First-principles data

Crystal  Symmetry  Case  Functional  Remark  Highest Γ-point phonon frequency [cm⁻¹]
Sr3Al2Cd4  C2/m  -  GGA-PBEsol  without LO-TO splitting  243
Sc4Ag2AuAl  R-3m  -  SevenNet-0 (machine-learned potential)  without LO-TO splitting  210
Mg2YWO6  R3  -  SevenNet-0 (machine-learned potential)  without LO-TO splitting  712
La2ZrSn2  Immm  -  SevenNet-l3i5 (machine-learned potential)  without LO-TO splitting  145
HgGaSbS  R3m  -  SevenNet-l3i5 (machine-learned potential)  without LO-TO splitting  274
LiBi4Ta3O14  C2/c  -  r²SCAN  without LO-TO splitting  870
niccolite (NiAs)  -  biaxial ε∥ = +1.5%, (10-10) plane  LDA  without LO-TO splitting  295
Au2CdSiSe4  Pmn21  -  MACE-MPA-0+D3(BJ) (machine-learned potential)  without LO-TO splitting  363